Computed values

With DFT-r2SCAN, we obtain for the 119Sn Mössbauer spectrum of HfSn (space group P213) an isomer shift against CaSnO3 or SnO2 (Sn) of 1.87 mm/s, a quadrupole splitting (Sn) of 0.99 mm/s, a field gradient Vzz (Sn) of -11.9 ×10²¹ V/m² and a field gradient's asymmetry (Sn) of 0.00.
With DFT-r2SCAN, we obtain for NaPdO(AsO4) (space group C2/c) an electrons per atom (filled shells, Pd 4d) of 7.9, a band centre from the Fermi level (filled shells, Pd 4d) of -4.58 eV, an electrons per atom (filled shells, As 4s) of 0.6, a band centre from the Fermi level (filled shells, As 4s) of -10.55 eV, an electrons per atom (filled shells, As 4p) of 1.2 and a band centre from the Fermi level (filled shells, As 4p) of -6.64 eV.
With r2SCAN+rVV10 shifted to the HSE06 gap, we obtain for PSe (space group C2/m, #12) a calculated onset above band gap of 0.72 eV, an onset of direct absorption at 10 per μm of 2.92 eV, a direct absorption at 589 nm of 0.86 per μm and an efficiency of an ideal solar cell 0.5 μm thick by direct absorption of 15.4 %.
Calculations on C13H12ClN3O3S (space group P-1, #2) with DFT-HSE06 yield a calculated least direct gap of 4.18 eV and a calculated band gap with spin-orbit coupling of 4.17 eV.